Computed values

Calculations on two-step molybdenum thermal ALD on a Mo(110) substrate with a MoO2(acac)2–Zn(C2H5)2 pulse sequence (doses: 10 Pa for 2 s then 100 Pa for 10 s, with 5 s purges, acac: acetylacetonate) with a mean-field microkinetic model on r2SCAN+rVV10//rev-vdW-DF2 (worse than guessing on published processes) (remark: this model missed its lab check; the model has no sink for the precursor's carbon, so any that stays limits growth; no growth of Mo, with solid C favoured; that may be false, as this functional puts deposition too far uphill) yield a net GPC (Mo, 300 °C) of 0.00 atoms/nm².